Calculated properties

RPBE at r²SCAN's lattice predicts that the Ge-N pair (Ge<sub>Al</sub>–N<sub>i</sub>) in w-aluminum nitride (charge state 0, Cs symmetry) has a bond length N-N (at the defect) of 1.481 Å.